## LaAlSn2 [P-3m1, No. 164]
PBEsol results
D(E) averaged from about 0.2 eV below to about 0.2 eV above E_F: 0.422 states/eV per atom